Calculated properties

4H-carborundum, antisite Si on the C sublattice adjacent to O in an interstitial position (Si_C–Oᵢ), 4H polytype, charge +1, spin 1/2, on the quasi-cubic site of C, about C1 symmetry, nucleus: Si with 3 C at 1.85 to 1.90 Å, 1 O at 1.96 Å and 1 Si at 2.28 Å, 2.28 Å from the atom with the most spin
functional: r2SCAN on HSE06 geometries
remark: this charge is never the stable one
spin-up minus spin-down electron count in the atom's Voronoi cell: 0.173 electrons

HfZrO4 (Pc), Ti on Hf's site next to interstitial H, polar orthorhombic phase, Hf and Zr in alternate (001) planes, charge -3, spin 1, about C1 symmetry, nucleus: Hf with 7 O at 2.04 to 2.28 Å, 3.53 Å from the atom with the most spin
functional: PBEsol on HSE06 geometries
spin-up minus spin-down electron count in the atom's Voronoi cell: 0.004 electrons

HfO2 (Pca21), Ti on Hf's site next to a vacancy of O, charge +1, spin 1/2, on the O site with 4 Hf at a mean 2.18 Å, about C1 symmetry, nucleus: Hf with 7 O at 2.09 to 2.24 Å, 3.69 Å from the atom with the most spin
functional: HSE06
remark: the electron may be partly the host's own
spin-up minus spin-down electron count in the atom's Voronoi cell: 0.003 electrons
Nd↑ − Nd↓ in the atom's PAW sphere: 0.003 electrons

cubic gallium monoarsenide, antisite As on the Ga sublattice adjacent to B at the Ga position (As_Ga–B_Ga), charge +1, spin 1/2, about Cs symmetry, nucleus: Ga with 4 As at 2.45 to 2.46 Å, 10.52 Å from the atom with the most spin
functional: DD-PBE0 on HSE06 geometries
spin-up minus spin-down electron count in the atom's Voronoi cell: 0.010 electrons

hafnon (hafnium(IV) silicate), Al at the Si position adjacent to antisite Si on the Hf sublattice (Al_Si–Si_Hf), charge 0, spin 1/2, about C1 symmetry, nucleus: Hf with 8 O at 2.10 to 2.43 Å, 3.54 Å from the atom with the most spin
functional: DD-PBE0 on HSE06 geometries
remark: a lower, rearranged state exists
spin-up minus spin-down electron count in the atom's Voronoi cell: -0.003 electrons

cubic indium monophosphide (#216), antisite In on the P sublattice (In_P), charge 0, spin 1, about C3v symmetry, nucleus: In with 3 P at 2.53 to 2.56 Å and 1 In at 2.79 Å, 2.79 Å from the atom with the most spin, mean of 3 alike
functional: r2SCAN on HSE06 geometries
spin-up minus spin-down electron count in the atom's Voronoi cell: 0.188 electrons

diamond cubic elemental silicon, substitutional Sb impurity adjacent to a substitutional Te impurity (Sb_Si–Te_Si), charge 0, spin 1/2, about C3v symmetry, nucleus: Si with 4 Si at 2.35 to 2.36 Å, 5.72 Å from the atom with the most spin, mean of 6 alike
functional: DD-PBE0 on HSE06 geometries
remark: the cell is far too small for this state
spin-up minus spin-down electron count in the atom's Voronoi cell: 0.006 electrons

alpha-gallium mononitride, As at the N position adjacent to Fe at the Ga position (As_N–Fe_Ga), charge +1, spin 2, about C3v symmetry, nucleus: Fe with 3 N at 1.91 Å and 1 As at 2.30 Å, part of the defect and with the most spin
functional: HSE06
remark: may be spin-contaminated
spin-up minus spin-down electron count in the atom's Voronoi cell: 3.681 electrons
site-projected net spin of s character (PAW sphere): 0.024 electrons
l = 1 component of the spin population in the atom's PAW sphere: 0.061 electrons
Nd↑ − Nd↓ in the atom's PAW sphere: 3.534 electrons

zinc blende Si₀.₅Ge₀.₅, Ag at the Si position (Ag_Si), an ordered alloy, charge 0, spin 1/2, about Cs symmetry, nucleus: Ge with 3 Si at 2.36 to 2.38 Å and 1 Ag at 2.47 Å, 4.09 Å from the atom with the most spin
functional: HSE06
remark: not the lowest state that a search found; not HSE06's ground state; may be spin-contaminated; sensitive to the k-mesh
spin-up minus spin-down electron count in the atom's Voronoi cell: 0.145 electrons
site-projected net spin of s character (PAW sphere): 0.012 electrons
l = 1 component of the spin population in the atom's PAW sphere: 0.077 electrons
Nd↑ − Nd↓ in the atom's PAW sphere: 0.001 electrons

Si2N2O (Cmc21), F on O's site next to P on Si's site, charge -1, spin 1/2, about C1 symmetry, nucleus: Si with 1 O at 1.63 Å and 3 N at 1.70 to 1.73 Å, 4.7 Å from the atom with the most spin
functional: DD-PBE0 on HSE06 geometries
remark: this charge is never the stable one
spin-up minus spin-down electron count in the atom's Voronoi cell: 0.011 electrons

C (Fd-3m), Y on C's site, charge +2, spin 3/2, about C3v symmetry, nucleus: Y with 12 C at 2.00 to 2.61 Å, part of the defect, 2.0 Å from the atom with the most spin
functional: HSE06
remark: the ground state is unsure
spin-up minus spin-down electron count in the atom's Voronoi cell: 0.298 electrons
site-projected net spin of s character (PAW sphere): 0.107 electrons
l = 1 component of the spin population in the atom's PAW sphere: 0.173 electrons
Nd↑ − Nd↓ in the atom's PAW sphere: 0.430 electrons
f-orbital spin population in the atom's PAW sphere: 0.082 electrons

zinc-blende GaP (F-43m), O on P's site next to a vacancy of Ga, charge 0, spin 1, about C3v symmetry, nucleus: Ga with 4 P at 2.34 to 2.37 Å, 2.34 Å from the atom with the most spin, mean of 3 alike
functional: PBEsol on HSE06 geometries
spin-up minus spin-down electron count in the atom's Voronoi cell: 0.009 electrons

A-lanthanum sesquioxide, Ge at the La position adjacent to Ge at the La position (Ge_La–Ge_La), charge -1, spin 1/2, about C1 symmetry, nucleus: La with 7 O at 2.30 to 2.93 Å, 3.82 Å from the atom with the most spin
functional: PBEsol on HSE06 geometries
remark: this charge is never the stable one
spin-up minus spin-down electron count in the atom's Voronoi cell: 0.009 electrons

monoclinic zirconium(IV) oxide, La at the Zr position adjacent to Ta at the Zr position (La_Zr–Ta_Zr), charge +1, spin 1/2, about C1 symmetry, nucleus: Zr with 7 O at 2.03 to 2.27 Å, 2.27 Å from the atom with the most spin
functional: r2SCAN on HSE06 geometries
remark: a lower, rearranged state exists
spin-up minus spin-down electron count in the atom's Voronoi cell: -0.005 electrons

β-trisilicon tetranitride (#176), Pd at the Si position (Pd_Si), charge 0, spin 1, about C1 symmetry, nucleus: Si with 4 N at 1.69 to 1.74 Å, 3.1 Å from the atom with the most spin
functional: PBEsol on HSE06 geometries
remark: the ground state is unsure
spin-up minus spin-down electron count in the atom's Voronoi cell: 0.009 electrons

β-Ga2O3 (C2/m), C on O's site next to Ge on Ga's site, charge 0, spin 1/2, on the Ga site with 4 O at a mean 1.84 Å and the O site with 3 Ga at a mean 1.87 Å, about C1 symmetry, nucleus: O with 1 Ge at 1.79 Å and 2 Ga at 1.98 to 2.03 Å, 2.97 Å from the atom with the most spin
functional: r2SCAN on HSE06 geometries
spin-up minus spin-down electron count in the atom's Voronoi cell: 0.019 electrons

cubic Y2O3 (Ia-3), Hf on Y's site next to N on O's site, charge -1, spin 1/2, on the Y site with 6 O at a mean 2.28 Å, about C1 symmetry, nucleus: Y with 6 O at 2.28 to 2.36 Å, with the most spin
functional: r2SCAN on HSE06 geometries
spin-up minus spin-down electron count in the atom's Voronoi cell: 0.175 electrons

rutile titanium(IV) oxide (#136), Mg at the Ti position adjacent to an O vacancy (Mg_Ti–V_O), charge -1, spin 1/2, about C1 symmetry, nucleus: Ti with 6 O at 1.92 to 2.00 Å, 3.58 Å from the atom with the most spin, mean of 2 alike
functional: DD-PBE0 on HSE06 geometries
spin-up minus spin-down electron count in the atom's Voronoi cell: 0.021 electrons

diamond-cubic germanium (#227), vanadium in an interstitial position, at the measured lattice, charge +1, spin 2, about Td symmetry, nucleus: Ge with 4 Ge at 2.43 to 2.51 Å and 1 V at 2.57 Å, 2.57 Å from the atom with the most spin, mean of 4 alike
functional: r2SCAN on HSE06 geometries
remark: a mean over unlike nuclei or directions
spin-up minus spin-down electron count in the atom's Voronoi cell: 0.056 electrons

α-aluminum(III) oxide, Zn at the Al position adjacent to Cu in an interstitial position (Zn_Al–Cuᵢ), charge +1, spin 1/2, about C1 symmetry, nucleus: Cu with 6 O at 1.95 to 2.09 Å, 1 Zn at 2.18 Å and 1 Al at 2.28 Å, part of the defect and with the most spin
functional: HSE06
spin-up minus spin-down electron count in the atom's Voronoi cell: 0.704 electrons
site-projected net spin of s character (PAW sphere): 0.003 electrons
l = 1 component of the spin population in the atom's PAW sphere: -0.004 electrons
Nd↑ − Nd↓ in the atom's PAW sphere: 0.712 electrons

α-quartz silicon(IV) oxide, S at the O position adjacent to a Si vacancy (S_O–V_Si), charge +1, spin 1/2, about C1 symmetry, nucleus: Si with 4 O at 1.59 to 1.66 Å, 2.91 Å from the atom with the most spin
functional: r2SCAN on HSE06 geometries
remark: this charge is never the stable one
spin-up minus spin-down electron count in the atom's Voronoi cell: 0.002 electrons

bixbyite diindium trioxide (#206), Al at the In position adjacent to Ga at the In position (Al_In–Ga_In), charge +1, spin 1/2, on the In site with 6 O at a mean 2.18 Å and the In site with 6 O at a mean 2.19 Å, about C1 symmetry, nucleus: Ga with 5 O at 1.91 to 2.06 Å, part of the defect, 2.71 Å from the atom with the most spin
functional: PBEsol on HSE06 geometries
spin-up minus spin-down electron count in the atom's Voronoi cell: -0.004 electrons

tetragonal strontium titanium trioxide (#140), Ir at the Ti position (Ir_Ti), charge 0, spin 1/2, about C1 symmetry, nucleus: Sr with 12 O at 2.65 to 2.87 Å, 3.38 Å from the atom with the most spin
functional: PBEsol on HSE06 geometries
remark: some of the distortion may be the host's own
spin-up minus spin-down electron count in the atom's Voronoi cell: 0.001 electrons